First-principles data

With DFT-r2SCAN, we obtain for alpha-O<sub>5</sub>PTa an n-type DOS effective mass of 3.7 m0, a conduction-band effective DOS at 300 K of 1.8e+20 cm^-3, a ΔE to next CB of 0.00 eV, a hole effective mass of 2.3 m0, a hole DOS mass m<sub>dh</sub> of 7.1 m0 and an effective density of states at the valence band edge at 300 K of 4.8e+20 cm^-3.
With r²SCAN+U+rVV10, we obtain for TiI2Cl (Amm2) an n-type DOS effective mass of 11 m0, a conduction-band effective DOS at 300 K of 9e+20 cm^-3, an energy separation to the next conduction band of the same spin of 0.00 eV, a hole effective mass of 3.5 m0, a hole DOS mass m<sub>dh</sub> of 4.8 m0 and an effective density of states at the valence band edge at 300 K of 2.6e+20 cm^-3.
With DFT-r2SCAN, we obtain for GdY7O12 (I212121) an n-type DOS effective mass of 0.42 m0, a conduction-band effective DOS at 300 K of 6.9e+18 cm^-3, an energy separation to the next conduction band of the same spin of 0.34 eV, an energy of the opposite-spin conduction band minimum above the CBM of 0.05 eV, a hole effective mass of 6.4 m0 and a hole DOS mass m<sub>dh</sub> of 5.0 m0.
Calculations on the cobalt platinum oxide CoPt<sub>3</sub>O<sub>8</sub> (R-3m) with r²SCAN+rVV10 yield an n-type DOS effective mass of 10 m0, a conduction-band effective DOS at 300 K of 8.3e+20 cm^-3, an energy separation to the next conduction band of the same spin of 0.96 eV, a hole effective mass of 2.6 m0, a hole DOS mass m<sub>dh</sub> of 5.4 m0 and an effective density of states at the valence band edge at 300 K of 3.2e+20 cm^-3.
Calculations on K<sub>3</sub>Ag<sub>3</sub>Bi<sub>2</sub> intermetallic (R-3m) with r²SCAN+rVV10 yield an n-type DOS effective mass of 0.49 m0, a conduction-band effective DOS at 300 K of 8.5e+18 cm^-3, a ΔE to next CB of 0.20 eV, a hole effective mass of 0.82 m0, a hole DOS mass m<sub>dh</sub> of 4.4 m0 and an effective density of states at the valence band edge at 300 K of 2.3e+20 cm^-3.
With DFT-r2SCAN, we obtain for RbK2GdNb2O8 (P-3m1) an n-type DOS effective mass of 1.1 m0, a conduction-band effective DOS at 300 K of 3e+19 cm^-3, an energy separation to the next conduction band of the same spin of 0.00 eV, an energy of the opposite-spin conduction band minimum above the CBM of 0.21 eV, a hole effective mass of 5.9 m0 and a hole DOS mass m<sub>dh</sub> of 14 m0.
Calculations on C<sub>30</sub>H<sub>36</sub>Cl<sub>4</sub>Mn<sub>2</sub>N<sub>6</sub> (P-1) with r²SCAN+rVV10 yield an n-type DOS effective mass of 6.0 m0, a conduction-band effective DOS at 300 K of 3.7e+20 cm^-3, an energy separation to the next conduction band of the same spin of 0.02 eV, an energy of the opposite-spin conduction band minimum above the CBM of 0.08 eV, a hole effective mass of 40 m0 and a hole DOS mass m<sub>dh</sub> of 9.4 m0.
With r²SCAN+U, we obtain for huntite-type B<sub>4</sub>Fe<sub>3</sub>O<sub>12</sub>Y (R32) an n-type DOS effective mass of 20 m0, a conduction-band effective DOS at 300 K of 2.3e+21 cm^-3, an energy separation to the next conduction band of the same spin of 0.00 eV, a hole effective mass of 3.6 m0, a hole DOS mass m<sub>dh</sub> of 3.6 m0 and an effective density of states at the valence band edge at 300 K of 1.7e+20 cm^-3.